Calculated properties

r2SCAN meta-GGA predicts that CdAs2O6 [P-31m] has a ρ$_{calc}$ of 5.95 g/cm³, an energy relative to competing phases of -77 meV atom⁻¹ and a cohesive energy (E$_{coh}$) of 4.02 eV atom⁻¹.

r2SCAN+D4 gives cubic tellurium [Pm$\bar{3}$m, No. 221] (nonmagnetic calculation) a ρ$_{calc}$ of 6.63 g/cm³ and an electronic DOS g(E$_{F}$) of 0.543 per eV per atom. In experiments on Te (hexagonal-rhombohedral, P3121), the density is 6.24 g/cm³ (293 K).

r2SCAN meta-GGA gives T′-PdLa$_{2}$O$_{4}$ [I4/mmm, No. 139] (nonmagnetic calculation) a ΔE$_{f}$ of -2.8 eV atom⁻¹.

HSE06 hybrid DFT predicts that monoclinic lithium trivanadate [P2$_{1}$/m, No. 11] has a calculated E$_{g}$ (direct) of 3.41 eV, a ρ$_{calc}$ of 3.50 g/cm³ and an energy relative to competing phases of 28 meV atom⁻¹.

an optimally tuned hybrid with spin-orbit coupling gives La5B4N9 [Pbcm] a calculated band gap of 2.3 eV.

r2SCAN meta-GGA predicts that a neutral vacancy on the nitrogen sublattice ($\mathrm{V_{N}}$) in WC-type niobium mononitride has a change in total cell magnetization due to one vacancy of 0.00 Bohr magnetons.

r2SCAN, from the Fermi surface gives rhombohedral Ni$_{9}$Gd$_{2}$La [R$\bar{3}$m, No. 166] a ⟨ω$_{p}$⟩ of 2.50 eV.

r2SCAN+rVV10 gives michenerite (PdBiTe) a ρ$_{calc}$ of 9.80 g/cm³, an energy relative to competing phases of -38 meV atom⁻¹, a cohesive energy (E$_{coh}$) of 3.50 eV atom⁻¹ and an electronic DOS g(E$_{F}$) of 0.46 per eV per atom. Measurements on it find a density of 10 g/cm³ (michenerite).

r2SCAN meta-GGA predicts that the (123) surface of Rh5AgZn6 [Immm] has a γ$_{surf}$ of 1.7 J/m2.

r2SCAN+rVV10 gives the (100) face of orthorhombic HgLi$_{2}$SBr$_{2}$ [Cmc2$_{1}$, No. 36] (remark: from the mean of two faces 0.3 eV apart; about 0.4 eV more on a face of like energy) a depth of the conduction band minimum below the vacuum level in semilocal DFT of 2.96 eV and a semilocal ionisation potential IP = E$_{vac}$ − E$_{V}$ of 6.77 eV.

r2SCAN+U gives monoclinic CrFeLi$_{2}$O$_{4}$ [C2/m, No. 12] a ρ$_{calc}$ of 4.32 g/cm³ and an energy relative to competing phases of 13 meV atom⁻¹.

band alignment in G0W0 (on r2SCAN's bands) predicts that the (0001) face of trigonal Al$_{2}$Mg$_{2}$Po$_{5}$ [P$\bar{3}$m1, No. 164] has an E$_{vac}$ − E$_{VBM}$ (G0W0, lowest-energy surface) of 4.79 eV and a G0W0 electron affinity of 4.36 eV.